Computed values

crystal  symmetry  method  remark  calculated band gap [eV]
K2SrGeO4  I-4  HSE06  -  4.72
Ta3NbMo4  P4/mmm  r2SCAN  -  0.00
Y2PdZn7  P-4m2  r2SCAN  -  0.00
gadolinium orthogallate (GdGaO3)  R-3c  r2SCAN  -  4.54
double perovskite Cs2NaScCl6  Fm-3m  HSE06  -  5.54
BaLaAuTe3  Pnma  HSE06  -  1.38
Na2InAsTe4  P2/m  HSE06  -  0.52
silver hexathiohypodiphosphate (Ag2PS3)  P2_1/c  r2SCAN  -  2.29
C12H14N2O  P21  r2SCAN+rVV10  -  4.34
K3Ce2HoS6  C2/m  HSE06  4f levels left out  3.03
NaBa3BiO6  R-3c  HSE06  -  3.52
NaLuP2S6  P-1  r2SCAN  -  2.91
Ga2GeS  I-42d  GW (G0W0@r2SCAN)  -  1.62
CrHfN2  R-3m  HSE06  -  0.00
CsNiScS3  P2_1/m  HSE06  -  0.66
Pt5Ag3  C2/m  r2SCAN  -  0.00